formula & theory & result \\
\hline
the gas-phase abstraction WH2Cp2 + Cl → WHCp2 + HCl & ωB97X-D3(BJ) & charge on W in the first product from Hirshfeld population analysis 0.20 e; r_Cl–H (new bond in product 2) 1.28 angstrom; Mayer bond index for the Cl-H bond formed in the second product 0.99; Hirshfeld charge on Cl in the second product -0.13 e \\
vapor-phase conversion of WCl$_5$ and CH$_3$ into WCl$_4$ and CH$_3$Cl by an abstraction mechanism & ωB97X-D3(BJ) & charge on W in the first product from Hirshfeld population analysis 0.48 e; r_C–Cl (new bond in product 2) 1.77 angstrom; Mayer bond index for the C-Cl bond formed in the second product 0.97; Hirshfeld charge on C in the second product -0.08 e \\